{"formula": "Y5Co2Au", "sg": "I4/mcm, No. 140", "xc": "r2SCAN meta-GGA", "states at Fermi level with spin-orbit coupling [per eV per atom]": 0.78}
{"formula": "Y7Pt5In6Ge3", "sg": "P-6, No. 174", "xc": "r2SCAN meta-GGA", "states at Fermi level with spin-orbit coupling [per eV per atom]": 0.31}
{"formula": "KPuIrO6", "sg": "C2/m, No. 12", "xc": "r2SCAN meta-GGA", "states at Fermi level with spin-orbit coupling [per eV per atom]": 0.16}
{"formula": "SrTiIr", "sg": "P4/nmm", "xc": "r2SCAN meta-GGA", "states at Fermi level with spin-orbit coupling [per eV per atom]": 1.03}